- TaMo$_3$S$_8$ in No. 44: r2SCAN+D3(BJ) formation energy per atom -1.10 eV atom⁻¹
- NiTe in R-3m: rev-vdW-DF2 formation energy per atom -0.16 eV atom⁻¹; vs expt.: NiTe (P63/mmc): formation enthalpy = -38 kJ/mol (298 K)
- monoclinic Gd$_2$O$_3$ in No. 12: MACE-MPA-0 (machine-learned potential) formation energy per atom -3.60 eV atom⁻¹; vs expt.: formation enthalpy = -1815.6 kJ/mol, or -3.7635 eV/atom (monoclinic, 298 K)
- TaSbO$_5$ in No. 12: DFT (PBEsol) (remark: doubtful: it includes the strain energy of another functional's geometry) formation energy per atom -2.06 eV atom⁻¹
- Ta$_2$Nb$_3$P$_5$ in No. 12: r2SCAN meta-GGA formation energy per atom -0.64 eV atom⁻¹
- Hf$_4$S$_6$TeSe in No. 6: PBE+D3(BJ) formation energy per atom -1.52 eV atom⁻¹
- HfSi$_7$C$_8$ in No. 156: AM05 (remark: doubtful: it includes the strain energy of another functional's geometry) formation energy per atom -0.17 eV atom⁻¹
- PtPdNi2Si4 in Pm: DFT (PBE) formation energy per atom -0.51 eV atom⁻¹
- Fe$_2$PAsSe$_6$ in No. 8: rev-vdW-DF2 formation energy per atom -0.16 eV atom⁻¹
- InGaSe2 in R3m: PET-MAD-S 1.6+D3(BJ) (machine-learned potential) formation energy per atom -0.65 eV atom⁻¹
- Na$_2$CoNiO$_3$ in No. 15: PBE+U formation energy per atom -1.35 eV atom⁻¹
- SrGe$_2$Si$_2$ in No. 164: PW91 formation energy per atom -0.18 eV atom⁻¹
- LiNO₂ in Imm2, No. 44: MACE-MPA-0+D3(BJ) (machine-learned potential) formation energy per atom -1.11 eV atom⁻¹; vs expt.: LiNO2 (phase not stated): formation enthalpy = -372.4 kJ/mol, or -0.9649 eV/atom (298 K)
- Ge$_5$Si$_7$ in No. 25: rVV10 (remark: doubtful: it includes the strain energy of another functional's geometry) formation energy per atom 0.05 eV atom⁻¹
- CsTi$_2$P$_2$ in No. 139: DFT (PBE) (remark: doubtful: it includes the strain energy of another functional's geometry) formation energy per atom -0.81 eV atom⁻¹
- PtNiGeSi in No. 6: SevenNet-0 (machine-learned potential) formation energy per atom -0.51 eV atom⁻¹
- KLiNb2Se6 in R32: DFT (PBEsol) formation energy per atom -0.73 eV atom⁻¹
- Fe$_3$SSe$_2$ in No. 156: SevenNet-l3i5 (machine-learned potential) formation energy per atom -0.14 eV atom⁻¹
- SnSiO$_4$ in No. 9: DFT (PBE) formation energy per atom -1.98 eV atom⁻¹
- ZnAuAg$_2$ in No. 25: optB88-vdW formation energy per atom -0.10 eV atom⁻¹
- Co$_4$Mn$_3$Al in No. 229: DFT (PBEsol) formation energy per atom -0.16 eV atom⁻¹
- K$_2$VCS in No. 187: BLYP formation energy per atom -0.09 eV atom⁻¹
- NbBiCl in P3m1: vdW-DF2 formation energy per atom -0.43 eV atom⁻¹
- LiBaGaF$_6$ in No. 163: PBE+D3(BJ) (remark: doubtful: it includes the strain energy of another functional's geometry) formation energy per atom -3.18 eV atom⁻¹